Computed values

We ran HSE06 hybrid DFT on monoclinic Na₂NiTiO₄ (sodium nickel titanium oxide) (P2/m) (under biaxial strain of -0.75% in the (100) plane) and found that its computed E_gap is 2.85 eV.
When hexagonal InAlSe₃ (indium aluminum selenide) (P6₃/mmc) (in the unit cell of InAlS₃) is calculated with DFT (PBE), the elastic constant C33 is 219.9 GPa and the elastic constant C44 is 40.73 GPa.
We ran r2SCAN meta-GGA on a two-dimensional (2D) nanosheet of WSe₂ (tungsten diselenide) and found that its CBM depth below vacuum is 3.65 eV.
We ran GFN1-xTB (tight binding) on monoclinic W₂SSe₃ (P2/m) (under biaxial strain of -1% in the (001) plane) and found that its elastic strain energy is 2.459 meV per atom and its ⟨σ∥⟩ (tension positive) is -2.191 GPa.
When NbRu2IrO8 (Cmm2) (+2% uniaxial strain along [001]) is calculated with DFT-LDA, the longest Ru bond length in the first coordination shell is 2.046 angstrom and the avg. transverse strain εT is -0.803 %.
We ran DFT (PBE) on Pt6GeSi2 (P-62m) (remark: doubtful: it includes the strain energy of another functional's geometry) and found that its formation energy is -0.50 eV/atom.
We ran PBE+D3(BJ) on orthorhombic W₃ReSe₈ (tungsten rhenium selenide) (Pmm2) and found that its volume is 19.8 Å^3/atom.
We ran revTPSS on V2WMoTe8 (P3m1) (+0.5% biaxial strain in the (0001) plane) and found that its mean density of states in a window of roughly ±0.4 eV centred on EF is 0.306 states/eV per atom, its spin polarization near EF is -16.43 % and its largest local spin magnetic moment μ_spin is 0.936 μB.